Within transition-state theory on r²SCAN+rVV10, the reaction O-H* + MoO2Cl2 → O-MoO2Cl* + HCl at a full inhibitor layer of aniline (bound by aniline + OH* → C6H6N* + H2O; 2.7 per nm²), less one molecule per cell, on amorphous MoO3 with 4.1 OH per nm² (a model of molybdenum's native oxide) (1.46 nm² cell, gas at 10 Pa) (remark: not checked against measurements; a structure isn't fully relaxed; from a constrained structure, not a true saddle; one patch of a glass that a learned potential made; with estimated vibrations) is found to have a base-10 logarithm of the per-site net rate in s⁻¹ at 250 °C, assuming no competing reactions of 1.7, a base-10 logarithm of the per-site net rate in s⁻¹ at 400 °C, assuming no competing reactions of 1.3 and a base-10 logarithm of the per-site net rate in s⁻¹ at 550 °C, assuming no competing reactions of 1.0.
Within ωB97X-D3(BJ), the prereaction complex for gas-phase formation of Sc(CH<sub>3</sub>O)Br<sub>2</sub> and HBr from ScBr<sub>3</sub> and CH<sub>3</sub>OH by protonolysis (multiplicity = 1) is found to have a ΔS with respect to the free reactants at 298 K and 1 bar of -138.5 J/(mol K) and a sum of Hirshfeld charges on the atoms of the first reactant of -0.31 e.